DFT results

1. Mg4RuCu3 (P4/mmm): PET-OMat-S (machine-learned potential) stiffness matrix element C44 57.44 GPa, isotropic Poisson ratio (VRH) 0.326
2. CoPdB2 (Pmc21), on the lattice of CoNiB2: mBEEF electronic density of states near the Fermi level (within about 0.2 eV) 0.482 states/eV per atom
3. CoNi5 (P-62m): CHGNet 0.3.0 (machine-learned potential) mean atomic volume 10.8 Å³ per atom
4. CuPtO3 (R-3): PBEsol electronic density of states near the Fermi level (within about 0.2 eV) 0.775 states/eV per atom
5. MnF2 (P4/nbm): PBEsol magnetic moment per atom 0.00 μB per atom
6. CsCoC4O4 (I-4), -1.5% biaxial strain in the (001) plane: r2SCAN a-axis length 8.202 Å, cell parameter along the c axis 5.402 Å, D_calc 2.777 g/cm³, ⟨dNN⟩ 1.423 Å, minimum distance from Co to its nearest neighbors 1.739 Å, longest Co bond length in the first coordination shell 1.739 Å
7. CsRb3Pd2H8 (P-4): HSE06 mean atomic volume 22.4 Å³ per atom
8. SbAgSe2 (R-3m): rVV10 electronic density of states near the Fermi level (within about 0.2 eV) 0.104 states/eV per atom
9. NbSn3S5Se3 (Cm): r2SCAN mean atomic volume 24.8 Å³ per atom
10. BiTe (Fm-3m): WC electronic density of states near the Fermi level (within about 0.2 eV) 0.761 states/eV per atom, average Fermi velocity 12.27 10⁵ m/s
11. Nb2Co8NiGa (P3m1): PBEsol magnetic moment per atom 0.30 μB per atom
12. TaNbW6 (P4/mmm), +1% biaxial strain in the (001) plane: r2SCAN elastic strain energy 5.066 meV per atom, average of the two in-plane principal stresses (tension taken as positive) 5.253 GPa